Task: estimate the RPBE result for grain-boundary Mg in fcc Cu (Σ7 twist, (111) plane) (one solute per 1.16 nm² of boundary area) (remark: only its sign in r2SCAN was checked against measurements).
Answer: Rice-Wang change in the work of separation per solute atom (negative if embrittling) (solute at its most stable site on either fracture surface) -0.19 eV

Task: estimate the rev-vdW-DF2 result for the reaction CH3CH* → CH3* + CH* on Rh(100).
Answer: C-C distance in the transition state (breaking bond) 1.93 Å, magnitude of the transition state's imaginary frequency (rigid slab) 528 cm-1, net Bader charge on the adsorbate in the transition state -0.32 e and zero-point correction to the forward barrier -0.05 eV

Q: What does LDA give for polar orthorhombic (Pca21) ZrO2 ((101) film at +1% biaxial strain, uniform polarization reversal with oxygen crossing the cation planes, through Pbcm) (remark: the same calculation in r2SCAN+rVV10 missed its lab check; real films switch at far lower fields)?
A: The intrinsic coercive field from the path's steepest slope (forward) is 16.0 MV/cm and the intrinsic coercive field from the path's steepest slope (backward) is 15.8 MV/cm.

Task: estimate the PBEsol on HSE06 geometries result for a N substitutional on As neighboring a Si substitutional on Ga in GaAs (charge 0, spin 1/2, about Cs symmetry, nucleus: Ga with 4 As at 2.45 to 2.48 Å, 6.7 Å from the atom with the most spin, mean of 2 alike) (remark: this charge is never the stable one; probably depends on the cell's size; rough, as it's sensitive to the k-mesh; the isotropic part lacks core polarization).
Answer: isotropic ⁶⁹Ga hyperfine coupling a 106 MHz and axial ⁶⁹Ga hyperfine coupling b (A∥ = a + 2b) 1.54 MHz

Q: What does r2SCAN+rVV10 give for the etch step *YF3 + HF(g) → *YF3-F + H (on 1 O), where F is shared with Y (HF splitting its H-F bond) on fluorinated (111) surface of bixbyite Y2O3 (9.3 F per nm²) (1.94 nm² surface cell) (remark: the surface has many forms, and lower ones may exist; so low a frequency is only rough)?
A: The lower bound on the transition state's imaginary frequency is 131 cm-1.

Task: estimate the r²SCAN result for a Zn atom (bonded to 5 O; 3.35 Å from the defect) at interstitial H (charge -1; as H on metal; nearest metals Zn at 1.6 Å, Zn at 2.0 Å, Zn at 2.4 Å, Ga at 2.5 Å and Ga at 2.9 Å) in amorphous gallium zinc oxide with an atomic Ga:Zn ratio of 1:2 (remark: such values missed their lab check; a learned potential made the glass; usually not the lowest form at this charge; includes a lasting rearrangement of the glass).
Answer: quadrupole coupling C_Q of ⁶⁷Zn -10.3 MHz and field-gradient asymmetry η 0.48

Task: estimate the r2SCAN on r2SCAN+rVV10 geometries result for a free-standing (010) film of 6 cation layers cut from polar orthorhombic (Pca21) ZrO2 (polar axis c, 2×1 cell, bare, doped with 1 La for Zr and 1 interstitial H per 54 Å² cell, dopants in the second cation layer) (remark: not checked against measurements).
Answer: solution energy (taking up hexagonal La2O3 and H2O and giving off monoclinic ZrO2) -0.934 eV per La and change on doping in the vacuum-level step (face near the dopants minus far face) -0.07 eV

Q: What does r2SCAN+rVV10 give for a 2-atom Ni cluster on monolayer 1T-PtSe2 (unreacted with the surface) (remark: this method missed its lab check; rests on an intact structure that is metastable against reacting with the surface)?
A: The energy of the heaped or upright form less the flat-lying form is 0.83 eV.

Q: What does r²SCAN give for an O atom (bonded to 1 Ga and 3 Zn; 3.21 Å from the defect) at interstitial H (charge -1; as a hydroxyl; nearest metals Zn at 2.5 Å, Zn at 2.6 Å, Zn at 2.7 Å, Zn at 2.8 Å and Zn at 2.9 Å) in amorphous gallium zinc oxide with an atomic Ga:Zn ratio of 1:5 (remark: not checked against measurements; a learned potential made the glass; metals trap two of the electrons, and in HSE06 such forms are almost never as stable as charge +1; includes a lasting rearrangement of the glass; without the cell's charged background, about 0.2 eV higher per unit of positive charge; with the core hole its sign may differ)?
A: The initial-state O 1s binding-energy shift (relative to its element's mean in the defect-free film) is 0.30 eV and the initial-state O 1s binding-energy shift (relative to the same atom without the defect) is -0.19 eV.

Q: What does HSE give for an Al vacancy near the Si3N4/Al0.25Ga0.75N interface, polar faces of Al0.25Ga0.75N (Al0.25Ga0.75N side of interface 2, the N-face (000-1) of Al0.25Ga0.75N facing Si3N4, 1.4 Å in, 4 N neighbours) (remark: one site in one model; includes a wider rearrangement of the stack; not converged with the cell's size; this method missed its lab check)?
A: The transition level above valence band of Al0.25Ga0.75N (-1/-2) is 2.05 eV, the transition level below conduction band of Al0.25Ga0.75N (-1/-2) is 1.67 eV, the transition level above valence band of amorphous Si3N4 (-1/-2) is 1.58 eV, the transition level below conduction band of amorphous Si3N4 (-1/-2) is 2.87 eV, the transition level above valence band of Al0.25Ga0.75N (-2/-3) is 2.33 eV and the transition level below conduction band of Al0.25Ga0.75N (-2/-3) is 1.39 eV.

Q: What does r²SCAN give for an O substitutional on N neighboring a Sc substitutional on Al in AlN (defect charge of +1) (remark: such values missed their lab check, which had only other elements)?
A: The initial-state Al 2p binding-energy shift from the perfect crystal (mean over 3 atoms 2.4 Å from the defect's centre) is 1.05 eV and the initial-state Al 2p binding-energy shift from the perfect crystal (one atom 3.3 Å from the defect's centre) is 0.44 eV.

Q: What does HSE06 ΔSCF on r2SCAN geometries give for an O atom (neighbours Ga at 1.90 Å (which has 4 O), Ga at 1.94 Å (4 O), Ga at 1.98 Å (5 O); 1.47 Å from the defect) at an O vacancy (charge +2; the missing O was bonded to 4 Ga; nearest metals Ga at 2.1 Å, Ga at 2.1 Å, Ga at 2.3 Å, Ga at 2.4 Å and Ga at 3.1 Å) in Ga2O3 in the amorphous phase (remark: not checked against measurements; a learned potential made the glass; without the cell's charged background, about 0.2 eV higher per unit of positive charge)?
A: The core-level O 1s binding-energy shift (relative to its element's mean in the defect-free film) is 0.63 eV.

Q: What does r²SCAN give for a C substitutional on N neighboring a C substitutional on Si in beta-Si3N4 (most favourable atomic arrangement for each defect charge) (remark: not checked against measurements)?
A: The relaxation volume (charge 0) is -7.2 Å³.

Q: What does G0W0@ωB97X-D3(BJ)//ωB97X-D3(BJ) give for gaseous Mo(PF3)3 (name: tris(trifluorophosphine)molybdenum) (remark: not checked against measurements)?
A: The binding energy of occupied level 13 (counted from the highest, with levels of like energy grouped) is 22.1 eV, the binding energy of occupied level 14 (counted from the highest, with levels of like energy grouped) is 37.7 eV and the binding energy of occupied level 15 (counted from the highest, with levels of like energy grouped) is 39.2 eV.

Task: estimate the r2SCAN-D4//ωB97X-D3(BJ) result for the gas-phase ligand exchange Sc(N(CH3)2)3 + Zn(C2H5)2 → Sc(N(CH3)2)2(C2H5) + Zn(N(CH3)2)(C2H5) (remark: not checked against measurements).
Answer: reaction enthalpy at 298 K 71.2 kJ/mol

Q: What does r²SCAN give for Cr diffusion via vacancies in MoSi2 [I4/mmm] (substitutional on the Mo site, paired with V_Mo)?
A: The Bader charge of Cr (in the lowest state) is 0.43 e, the magnetic moment of Cr (in the lowest state) is 0 μB, the relaxation volume (in the lowest state) is -7.8 Å³, the shortest Cr-Si distance (in the lowest state) is 2.53 Å and the shortest Cr-Mo distance (in the lowest state) is 3.19 Å.